DFT results

HSE predicts that GaAl3P3As (Pm) has a calculated smallest direct gap of 2.248 eV.
GGA-PBEsol predicts that tetragonal Al4Li3SiSr2 (P-4m2) (in the Sr2Zn3Al4Si lattice) has a calculated E_g of 0.0 eV.